Ti4Hf2C5 (R-3m) | AM05 (remark: doubtful: it includes the strain energy of another functional's geometry) | enthalpy of formation: -0.7 eV atom⁻¹
YNiGaAl2 (Pnma) | DFT-PBE | unit-cell parameter a: 8.110 Å | cell parameter along the b axis: 4.045 Å | unit cell dimension c: 10.68 Å
ordered Hf0.5Zr0.25Ti0.25O2 (P-4m2) | revPBE | calculated E_gap: 2.3 eV
purple plague (AuAl2), uniaxial strain ε = +0.5% along [111] | LAK | density of states within about 0.2 eV of the Fermi energy: 0.294 states/eV per atom | ⟨vF⟩: 11.29 10⁵ m/s | energy relative to the unstrained structure: 0.214 meV/atom | uniaxial tensile stress (negative in compression): 0.761 GPa
SnSi5 (I-4m2) | PET-MAD-S 1.6 (machine-learned potential) | enthalpy of formation: 0.1 eV atom⁻¹
NaScN2I2 (P4/mbm) | DFT-PBEsol | density: 3.415 g/cm3 | mean nearest-neighbor separation: 2.271 Å | unit-cell parameter a: 8.084 Å | unit cell dimension c: 5.204 Å | ⟨dNN⟩ (Na site, 2-fold coordination): 3.268 Å
Ta4CN (P31m) | DFT-PBEsol | volume per atom: 13 Å^3/atom
MnFeCo3Pt3 (R-3m) | WC | calculated E_gap: 0.0 eV
Al2NCl, isolated sheet, biaxially strained in plane by +1.5% | PET-OMAD-S (machine-learned potential) | energy relative to the unstrained structure: 2.830 meV/atom | mean in-plane 2D stress (positive = tensile): 0.790 N/m
Sr3PBi (Pm-3m) | PBEsol+D3(BJ) | volume per atom: 35 Å^3/atom
indium fluoride (Pnma), constrained to the BiF3 lattice | HSE06@PBE | calculated minimum vertical band gap: 4.975 eV; vs measured: unstrained InF3 (R-3c): band gap 8.2 eV
Ba2SbI (P3m1) | GW (G₀W₀@PBE) | calculated E_gap: 2.4 eV
fluorite-type CoSi2 (Fm-3m), -1.5% biaxial strain in the (111) plane | DFT-PBEsol | density of states within about 0.2 eV of the Fermi energy: 0.334 states/eV per atom | ⟨vF⟩: 7.588 10⁵ m/s | energy relative to the unstrained structure: 6.623 meV/atom | average in-plane normal stress (+ tensile, − compressive): -5.549 GPa
SrBeTiPb2 (P4/nmm), -1.5% biaxial strain in the (001) plane | PET-OMat-S (machine-learned potential) | energy relative to the unstrained structure: 3.319 meV/atom | average in-plane normal stress (+ tensile, − compressive): -1.447 GPa
CuAu-ordered Al0.5In0.5As (P-4m2), uniaxial strain ε = -0.8% along [110] | GW (G₀W₀@PBE) | calculated E_gap: 1.2 eV
CdI2-type cobalt(II) bromide | r2SCAN+rVV10 (remark: doubtful) | average electron effective mass: 5.45 m₀